Simulation summary

formula & space group & system & functional & remark & result \\
\hline
orthorhombic Hf$_2$LuNaO$_6$ & Pmm2, orthorhombic & - & PBE & - & mean electron mass 0.44 m_e \\
lead(II) oxide & - & sheet & PBE & - & ionization energy 4.51 eV \\
monoclinic CSi$_2$N$_4$ & P2$_1$/m, monoclinic & under uniaxial strain of +1% in the [010] direction & PBEsol & - & longest distance from Si to its first shell of neighbours 1.753 Å; mean transverse strain -0.143 % \\
NaCl-type scandium antimonide & - & - & PBE & without LO-TO splitting & top optical phonon 207 cm-1 \\
tetragonal NiTaHfSi$_2$ & I$\bar{4}$m2, tetragonal & - & r²SCAN & - & density of states within about 0.2 eV of the Fermi level 0.793 states/eV per atom \\
trigonal Al2LaYO6 & P-3m1 & in the YLuAl2O6 lattice & PBE & - & calculated smallest direct gap 4.186 eV \\
WMoP3N & Cm & - & BLYP & - & volume 14.3 Å³/atom \\
gamma-TiCu & P4/nmm & - & PBEsol & - & lowest optical phonon at the zone centre (negative if imaginary) 182.8 cm⁻¹ \\